Calculated properties

Q: What does optB88-vdW//r2SCAN+rVV10 give for the reaction [C3H5O]* + MoCl5 → Cl* + [C3H5O]MoCl4* at a full inhibitor layer of acetone (bound by acetone → C3H5O* + ½ H2; 4.6 per nm²) on clean molybdenum (110) surface (in-plane cell area 1.54 nm²) (remark: not checked against measurements; the top may be a constrained point on the way into the layer)?
A: The ETS − E(separated reactants) is -1.37 eV.

Task: estimate the PBE0-D3(BJ)//ωB97X-D3(BJ) result for gaseous InMe2Cl (name: chlorodimethylindium) (remark: not checked against measurements).
Answer: IE_v 9.46 eV, adiabatic ionisation potential (AIP) 8.81 eV, EA_ad 0.83 eV and anion vertical detachment energy 1.72 eV